Simulation summary

crystal & space group & method & optical absorption edge at 1 μm⁻¹ (direct transitions only) [eV] & calculated absorption threshold measured from the band-gap energy [eV] & optical absorption edge at 10 μm⁻¹ (direct transitions only) [eV] & α at 589 nm (direct transitions only) [per μm] & η$_{max}$ of an ideal 0.5 μm thick solar cell (direct transitions only) [%] \\
\hline
Na5NpO6 & C2/m & r2SCAN shifted to the HSE06 gap+SOC & 3.00 & 0.01 & 3.67 & 0.00 & 3.6 \\
Bi$_{7}$Ti$_{4}$TaO$_{21}$ & C2 & r2SCAN shifted to the HSE06 gap & 4.21 & 0.33 & 4.66 & 0.00 & 0.0 \\
CsPaCl$_{5}$ & C2/c & r2SCAN+rVV10 shifted to the HSE06 gap & 4.53 & 1.23 & 6.51 & 0.00 & 0.3 \\
mercury(II) cyanamide & P2$_{1}$/c & r2SCAN+rVV10 shifted to the HSE06 gap & 3.65 & 0.43 & 4.40 & 0.00 & 0.8 \\